Calculated properties

V_O+F near the SiO<sub>2</sub>/Si<sub>0.75</sub>Ge<sub>0.25</sub>(001) interface, with the Si<sub>0.75</sub>Ge<sub>0.25</sub> strained to Si, distance from interface 1 into the amorphous SiO<sub>2</sub>: 5.6 Å
functional: TASK
remark: one site in one model; shallow levels aren't counted
preferred charge state in the p-type limit (Fermi level at the Si<sub>0.75</sub>Ge<sub>0.25</sub> VBM): 1 e
charge state with the lowest formation energy for E<sub>F</sub> at the CBM of Si<sub>0.75</sub>Ge<sub>0.25</sub>: -1 e

Si vacancy near the interface of coherently strained Si<sub>0.75</sub>Ge<sub>0.25</sub> on a Si(001) substrate, z = 3.4 Å into Si, with z = 0 at interface 1
functional: DFT-HSE06
remark: one site in one model; shallow levels aren't counted; a nearby site is lower; a lower state of another sort isn't counted
preferred charge state in the p-type limit (Fermi level at the Si<sub>0.75</sub>Ge<sub>0.25</sub> VBM): 0.00 e
charge state with the lowest formation energy for E<sub>F</sub> at the CBM of Si<sub>0.75</sub>Ge<sub>0.25</sub>: -2 e